DFT results

DFT (r2SCAN) gives LiHf2N3 (C2/m, No. 12) an atomic volume of 11.4 Å³/atom.
DFT-PBEsol gives a neutral potassium vacancy (V_K) (site 2 of 2) in K3Nb2BiO9 (P-3m1, No. 164) (30-atom cell, from the pure elements) an E_form of 4.54 eV.